Calculated properties

r²SCAN+D3(BJ) gives C6H16Al2Cl4N2 (P-1) (at 1.5 gigapascals) a hole effective mass (harmonic mean over directions) of 2.566 m_e. PBEsol predicts that La2RhIn4Pb2 (I4/mmm) has an electronic density of states near the Fermi level (within about 0.2 eV) of 0.437 states/eV per atom, an arithmetic mean of the Voigt and Reuss shear moduli of 30.58 GPa, a Young's modulus (Voigt–Reuss–Hill average) of 79.64 GPa, a C11 of 117.7 GPa, a C12 of 41.48 GPa and a C13 of 38.22 GPa. r²SCAN+D3(BJ) predicts that C8H12 (C2/c) (at 2 GPa) has a lowest q = 0 optical phonon frequency ν_opt (minus sign if imaginary) of 83.44 1/cm. AM05 gives MgPb2SSe2 (Cmc2_1) a hole effective mass (harmonic mean over directions) of 0.208 m_e. HSE06 gives Al3Ga2P2As3 (Cm) a calculated minimum direct band gap of 2.617 eV. PBEsol predicts that Ga3Al2N4Sb (Cm) has a min. N–1NN distance of 1.927 angstrom and a longest N–X distance (X = first-shell neighbor) of 2.078 angstrom. LDA gives Mn2FeCo (Imm2) an electronic density of states near the Fermi level (within about 0.2 eV) of 1.399 states/eV per atom, a ⟨vF⟩ of 2.159 10⁵ m/s, a spin polarization near EF of 19.82 %, a maximum local spin moment of 1.955 Bohr magnetons, a MCA energy (positive for easy-axis anisotropy) of 0.042 meV/atom and a magnetocrystalline anisotropy constant K (K > 0 for an easy axis) of 0.649 MJ/m³. vdW-DF-cx predicts that TiCoAgAl (I-4m2) has a V/N of 14 Å³/atom. DD-RSH-CAM+SOC predicts that Ba2Ag2HfS5 (C2/m) has a calculated Eg of 1.6 eV. HSE06 predicts that MgSc2ZrO6 (R3) has an electron effective mass m* of 1.84 m_e. r2SCAN predicts that V4ZnC2As (P-6m2) (-1.5% [11-20] uniaxial strain) has a mean ε_trans of 0.379 %. GAM predicts that cesium manganese iodide (CsMnI3) (Pm-3m) has a net magnetization of 0.0 Bohr magnetons per atom. HSE06+D3 predicts that ZrTiSe2H2Br2 (R3m) has a unit-cell parameter a of 3.477 angstrom, a c lattice constant of 41.20 angstrom, a mass per unit volume of 5.298 g/cm3, an average nearest-neighbor distance of 2.336 angstrom, a min. Se–1NN distance of 2.582 angstrom and a longest Se–X distance (X = first-shell neighbor) of 2.712 angstrom. r2SCAN predicts that Ca3Ga4Si2 (C2/m) (-2% uniaxial strain along [100]) has a longest Ga–X distance (X = first-shell neighbor) of 2.411 angstrom and a mean ε_trans of 0.346 %. r2SCAN predicts that Sr4Hf3RuO12 (P4/mmm) has a V/N of 13 Å³/atom. r2SCAN gives Y3TaO7 (Cmcm) a hole effective mass (harmonic mean over directions) of 1.733 m_e. r²SCAN+D3(BJ) gives C12H24N2Se2 (P-1) a V/N of 9 Å³/atom. PBEsol predicts that K2H4CoS2O10 (P-1) has a maximum local spin moment of 2.609 Bohr magnetons. rev-vdW-DF2 predicts that In4N2PSb (R3m) has a V/N of 22 Å³/atom. PET-OMat-S (machine-learned potential) gives Sc2Zn (I4/mmm) a B0 of 61 GPa. PBEsol gives CrNi6As (P4/mmm) a formation energy of -0.1 eV per atom. rVV10 gives C3Cl3BrN2S3 (P2_1/m) a hole effective mass (harmonic mean over directions) of 2.932 m_e, an arithmetic mean of the Voigt and Reuss shear moduli of 5.86 GPa, a Young's modulus (Voigt–Reuss–Hill average) of 15.37 GPa and a Poisson's ratio (Hill) of 0.310. PBEsol predicts that InGaMgSe4 (R3m) has a V/N of 25 Å³/atom. r2SCAN predicts that Hf4CoGa (P4/mcc) has a V/N of 19 Å³/atom.